Simulation summary

Compound; Space group; System; Theory; Work function Φ [eV]
ScInN2(10-10) surface; R-3m, #166; 4.7 Å film; GGA-PBEsol; 3.67